Calculated properties

According to r2SCAN, HfTaTiVSi8 (space group Cm) (remark: doubtful: it includes the strain energy of another functional's geometry) has an enthalpy of mixing ΔH_mix from the Cm end members Hf2TiVSi8 and Ta2TiVSi8 of 0.447 meV per atom.